DFT results

[r2SCAN] amorphous InGaZnO4 (cooled at 270 K/ps), In atom (bonded to 5 O and 1 H; to 6 O without the defect; 2.11 Å from the defect) at an O vacancy holding one H (charge +1; as H on metal; the missing O was bonded to 2 In and 2 Zn; nearest metals Zn at 2.0 Å, Zn at 2.0 Å, In at 2.1 Å, Zn at 3.2 Å and Ga at 3.3 Å) (remark: such values missed their lab check, which had only other elements; a learned potential made the glass; includes a lasting rearrangement of the glass; the sign means little, as η is near 1): ¹¹⁵In C_Q = -247 MHz, EFG asymmetry parameter η = 0.90
[r2SCAN] In-Ga-Zn oxide (amorphous, 4:2:3 metal atomic ratio), In atom (bonded to 5 O; 3.67 Å from the defect) at interstitial H (charge -1; as a hydroxyl; nearest metals In at 2.4 Å, In at 2.5 Å, Ga at 2.9 Å, Ga at 2.9 Å and In at 3.1 Å) (remark: such values missed their lab check, which had only other elements; a learned potential made the glass; it may ionize in a larger cell; metals trap two of the electrons, and in HSE06 such forms are almost never as stable as charge +1; includes a lasting rearrangement of the glass): ¹¹⁵In C_Q = 114 MHz, EFG asymmetry parameter η = 0.60
[r2SCAN] am-In2O3, In atom (bonded to 6 O; 3.98 Å from the defect) at interstitial H (charge -1; as a hydroxyl; nearest metals In at 2.5 Å, In at 2.5 Å, In at 2.6 Å, In at 2.8 Å and In at 2.8 Å) (remark: such values missed their lab check, which had only other elements; a learned potential made the glass; it may ionize in a larger cell; metals trap two of the electrons, and in HSE06 such forms are almost never as stable as charge +1; includes a lasting rearrangement of the glass): ¹¹⁵In C_Q = -217 MHz, EFG asymmetry parameter η = 0.77
[r2SCAN with semicore states] In-Ga-Zn oxide (amorphous, 4:1:1 metal atomic ratio), In atom (bonded to 7 O at 2.17 to 2.63 Å), defect-free, melt-quenched sample 4 (remark: such values missed their lab check, which had only other elements; a learned potential made the glass; the sign means little, as η is near 1): ¹¹⁵In C_Q = -175 MHz